Compound	Case	Functional	Result
pristine Cu(111) after an uptake of 4.6 S atoms nm⁻²	recoil ejection of S from the surface, T = 0 K, cell area A = 0.66 nm², E$_{recoil}$ = 4.938 eV, outward and ⊥ surface, outermost S bound to 3 substrate Cu atoms, single trajectory	r2SCAN molecular dynamics	normal translational energy E$_n$ of S at time 9.9 fs 3.82 eV; normal translational energy E$_n$ of S at time 22.65 fs 1.99 eV; normal translational energy E$_n$ of S at time 41.25 fs 0.87 eV; normal translational energy E$_n$ of S at time 66.42 fs 0.39 eV; normal translational energy E$_n$ of S at time 108.89 fs 0.14 eV
initially bare monoclinic HfO2(-111), then modified (O replaced by S: 3.1 per nm²)	recoil ejection of S from the surface, kick along the outward normal to the S atom, which has 2 S-Hf bonds to the surface and is outermost, 1.31 nm² cell at 0 K, one trajectory after a recoil of 7.964 eV	r2SCAN molecular dynamics	normal translational energy E$_n$ of S at time 95.75 fs 0.82 eV